With HSE06, we obtain for the Bi_Si–Cl_i pair in diamond cubic silicon (in its lowest form at each charge) a defect relaxation volume for q = 0 of 32.5 Å3, a minimum dE_f/dε over defect orientations for biaxial tensile strain in the (001) plane, charge state 0 of -261 meV/%, a biaxial strain coefficient of the defect formation energy ((001) plane, tensile positive), highest value over all orientations, charge state 0 of -228 meV/%, a strain sensitivity of the defect formation energy under [110] uniaxial tensile stress, signed minimum over orientations (q = 0) of -174 meV/% and a strain derivative of the defect formation energy for uniaxial stress along [110] (tensile strain positive), charge state 0, maximum over defect orientations of -65 meV/%.
Calculations on the Al_Hf–Ti_Hf pair in HZO (HfZrO4) (Pc) (polar orthorhombic phase, Hf and Zr in alternate (001) planes, charge -2, spin 1/2, about C1 symmetry, nucleus: O with 2 Zr at 2.09 to 2.22 Å, 1 Al at 2.10 Å and 1 Ti at 2.12 Å, 2.12 Å from the atom with the most spin) with DD-PBE0 on HSE06 geometries (remark: the sign means little, as η is near 1) yield a ¹⁷O NQCC of 0.79 MHz.
With r2SCAN, we obtain for a Ga atom (with a share of the trapped electrons; neighbours O at 1.85, 1.87 and 1.94 Å; nearest metal Ga at 2.45 Å; 1.4 Å from the defect) at an O vacancy (charge 0; the missing O was bonded to 3 Ga; nearest metals Ga at 1.4 Å, Ga at 1.9 Å, Ga at 2.3 Å, In at 3.4 Å and Ga at 3.7 Å) in amorphous In-Ga oxide (In:Ga = 1:1) (remark: such values missed their lab check; a learned potential made the glass) a ⁷¹Ga quadrupole coupling constant (C_Q) of 14.0 MHz and an electric field gradient asymmetry parameter of 0.61.
With HSE06 + one-dimensional multiphonon theory, we obtain for the F_O–H_i pair in wurtzite zinc(II) oxide (P63mc) (net spin 1 μB at charge +1 and 0 μB at charge 0) (remark: one charge is never the lowest (negative U); the pair isn't bound at some charges; one vibration describes it poorly; from an extrapolated curve; such values missed their lab check badly, and real capture can be far faster) a σp(T = 300 K) for direct multiphonon capture of a hole at a defect of charge 0 of 7.8e-15 cm², a σp(T = 150 K) for direct multiphonon capture of a hole at a defect of charge 0 of 1.2e-14 cm², a σp(T = 450 K) for direct multiphonon capture of a hole at a defect of charge 0 of 5.8e-15 cm², a nonradiative hole capture coefficient at 300 K, direct multiphonon emission, for a centre initially in charge state 0 of 7e-08 cm³/s and a thermal activation energy of σp near 300 K, hole capture by the defect in charge state 0 of -0.02 eV.